1. RuAl [Pm$\bar{3}$m], Cu diffusing by the vacancy mechanism, Al-site substitutional–vacancy pair, vacancy also on the Al site: PBEsol on r2SCAN geometries (remark: the same calculation in r2SCAN missed its lab check; a structure wasn't relaxed in its final electronic state; an upper bound; the vacancy wasn't relaxed in its final electronic state) diffusion activation energy at constant vacancy concentration 3.10 eV